HSE06 predicts that Mn on Ga's site in zinc-blende GaP in F-43m (charge 0, spin 2, about C3v symmetry, nucleus: P with 3 Ga at 2.35 to 2.37 Å and 1 Mn at 2.42 Å, 2.42 Å from the atom with the most spin) (remark: rough, as it's sensitive to the k-mesh; the isotropic part lacks core polarization) has a weakest principal phosphorus-31 hyperfine coupling of -2.94 MHz, an intermediate-magnitude principal value of the ³¹P hyperfine tensor of -2.94 MHz and a largest-magnitude principal value of the ³¹P hyperfine tensor of -60.4 MHz.